Simulation summary

| formula | space group | system | method | strain-induced change in total energy [meV atom⁻¹] | mean biaxial stress (tension positive) [GPa] |
|---|---|---|---|---|---|
| klockmannite cupric selenide | - | under biaxial strain of +1.5% in the (0001) plane | MACE-MPA-0 (machine-learned potential) | 4.432 | 2.240 |
| Cd2SeTe | R3m | under biaxial strain of +3% in the (0001) plane, other dimensions fixed | bond-order (force field) | 17.16 | 2.753 |